Computed values

m-ZrO₂, Ge_Zr–Ge_Zr, charge +1, spin 1/2, about Ci symmetry, nucleus: Zr with 7 O at 2.02 to 2.72 Å, 2.72 Å from the atom with the most spin, mean of 2 alike
functional: r2SCAN on HSE06 geometries
remark: the isotropic part is numerically unsure by about 3 MHz; the isotropic part lacks core polarization; in a test radical the isotropic part was over 25% off the all-electron value
isotropic ⁹¹Zr HFCC: 1.11 MHz